Simulation summary

formula & space group & case & method & heat of formation [eV atom⁻¹] \\
\hline
π-yttrium borate & - & - & r²SCAN+rVV10 & -3.43 \\
Nb5Si2 & Cmmm & - & DFT (r2SCAN) & -0.47 \\
weberite cadmium pyroantimonate & - & - & DFT (r2SCAN) & -1.53 \\
NdYSc2O6 & Pmn2_1 & - & DFT (r2SCAN) & -3.82 \\
PtHf2S5 & Pm & - & r²SCAN+rVV10 & -1.44 \\
erbium manganite (ErMnO3) & R3 & - & r²SCAN+U & -3.01 \\
FeInO3 & R3m & - & hybrid DFT (HSE06) & -1.68 \\
LaNbV2Se5 & P4/nbm & - & r²SCAN+rVV10 & -1.03 \\
LaPd2VO6 & P4_2/mcm & - & DFT (r2SCAN) & -1.92 \\
AgTiVO5 & P-1 & - & DFT (r2SCAN) & -2.38 \\
Mn3CuAl2Ge2 & P-4m2 & - & DFT (r2SCAN) & -0.15 \\
LiYFe2Te4 & P2/m & - & DFT (r2SCAN) & -0.69 \\
Cu4I3Br & Cm & - & DFT (r2SCAN) & -0.25 \\
Nb8Si & P4/mmm & - & DFT (r2SCAN) & -0.21 \\
LaSnTaO6 & P21/c & - & r²SCAN+rVV10 & -2.98 \\
CoMnN2 & I-42d & - & DFT (r2SCAN) & -0.25 \\
Ta3SiBi2 & P1 & no spin & r²SCAN+rVV10 & -0.22 \\
Al2WO6 & P4_2/mnm & - & hybrid DFT (HSE06) & -2.66 \\
Al2IrO5 & C2/c & - & DFT (r2SCAN) & -2.33 \\
Sc3Zr5Si3P5S32Cl2 & P1 & - & r²SCAN+rVV10 & -1.15 \\
GaTa3N6 & P2_1/m & - & DFT (r2SCAN) & -1.05 \\
Gd3Y13O24 & P1 & - & DFT (r2SCAN) & -3.84 \\
CuAlCrO4 & C2/c & - & r²SCAN+U & -2.27 \\
BaMgVF6 & Pbcn & - & r²SCAN+U & -3.68 \\
MnFeN2 & P-4m2 & - & DFT (r2SCAN) & -0.32 \\
YAgTa2Te6 & P-1 & - & r²SCAN+rVV10 & -0.64 \\
Sr2TiSiO6 & P2_1/m & - & DFT (r2SCAN) & -3.28 \\
Au2HfS3 & P-1 & - & r²SCAN+rVV10 & -0.82 \\
CaY2HfSe6 & C2/m & - & DFT (r2SCAN) & -2.02 \\
Sc2GaO4 & C2/m & - & DFT (r2SCAN) & -3.19 \\
C5N4 & R3c & - & r²SCAN+rVV10 & 0.74 \\
BaCu2Ni2F12 & Pn-3 & - & r²SCAN+U & -2.33 \\